Calculated properties

r²SCAN+rVV10 predicts that the (010) surface of Au3AsTe4 (space group #31) has a specific surface energy of 0.18 J/m2.
r2SCAN gives the (111) surface of Fe6MnGe (space group #65) a specific surface energy of 2.30 J/m2.
r2SCAN gives the (011) surface of Zr3PtC (space group Cmcm) a specific surface energy of 1.87 J/m2.
r2SCAN predicts that the (001) surface of Au11Sr3 (space group #71) has a specific surface energy of 0.78 J/m2.
r2SCAN predicts that the (10-14) surface of KZn2BO3Cl2 (space group #155) has a specific surface energy of 0.40 J/m2.
r²SCAN+rVV10 predicts that the (010) surface of Ti3ZnN (space group Cmcm) has a specific surface energy of 2.18 J/m2.
r2SCAN predicts that the (01-11) surface of ScAgSe2 (space group #156) has a specific surface energy of 0.37 J/m2.
r2SCAN gives the (001) surface of Pt6B (space group #15) a specific surface energy of 1.57 J/m2.
PBEsol predicts that the (011) surface of LiY6Ni2 (space group Immm) (no spin) has a specific surface energy of 1.06 J/m2.
r²SCAN+rVV10 gives the (001) surface of Cd4CsP3 (space group #123) (remark: may be polar) a specific surface energy of 0.65 J/m2.
r2SCAN gives the (30-31) surface of Ta3N (space group P6322) a specific surface energy of 2.83 J/m2.
r²SCAN+rVV10 predicts that the (110) surface of MgK2GeTe4 (space group #121) (remark: may be polar) has a specific surface energy of 0.72 J/m2.
r²SCAN+rVV10 gives the (01-1) surface of As16S17 (space group #1) a specific surface energy of 0.18 J/m2.
r2SCAN gives the (221) surface of Au3Ag5 (space group #65) a specific surface energy of 0.92 J/m2.
r2SCAN predicts that the (001) surface of ordered ZnTe0.5S0.5 (space group #122) has a specific surface energy of 0.53 J/m2.
r2SCAN gives the (01-12) surface of ScMg2SbO6 (space group #146) (remark: may be polar) a specific surface energy of 1.84 J/m2.
r2SCAN gives the (101) surface of SrRuO3 (space group Pnma) a specific surface energy of 1.33 J/m2.
r2SCAN gives the (30-31) surface of WC-type VN (space group P-6m2) a specific surface energy of 3.32 J/m2.
r2SCAN predicts that the (110) surface of CaGeN (space group #12) has a specific surface energy of 0.53 J/m2.
r²SCAN+rVV10 gives the (110) surface of AgYSb (space group #216) a specific surface energy of 0.60 J/m2.
r2SCAN predicts that the (110) surface of AgCuZnGeTe4 (space group I-4) (remark: may be polar) has a specific surface energy of 0.39 J/m2.
r2SCAN predicts that the (101) surface of chalcopyrite BeSiP2 has a specific surface energy of 1.29 J/m2.
r2SCAN predicts that the (120) surface of wurtzite-stannite HgAg2GeS4 has a specific surface energy of 0.20 J/m2.
r²SCAN+rVV10 gives the (0001) surface of Hf2Se (dihafnium selenide) (space group #194) a specific surface energy of 1.52 J/m2.